DFT results

When TiTa2Bi in P4/nmm, tetragonal is calculated with r²SCAN, the density is 12.06 g/cm³, the energy above competing phases is 45 meV/atom, the cohesive energy is 5.80 eV/atom and the states at Fermi level is 0.95 per eV per atom.